Crystal  Space group  System  Functional  Remark  Result
YZnAsO  R-3m  -  DFT-PBEsol  -  enthalpy of formation -1.86 eV per atom
barium lanthanum zinc sulfide (BaLa2ZnS5)  I4/mcm, tetragonal  -  DFT-PBEsol  -  enthalpy of formation -1.95 eV per atom
TiV2MoO6  R3  +2.4% biaxial strain in the (11-20) plane, other dimensions held  DFT (r2SCAN)  doubtful  largest on-site spin moment 1.809 μ_B; mean biaxial stress (tension positive) 10.63 GPa
actinium indium selenide (AcInSe2)  P2_1/m, monoclinic  using the AcInTe2 cell parameters  hybrid DFT (HSE06)  -  calculated band gap 1.90 eV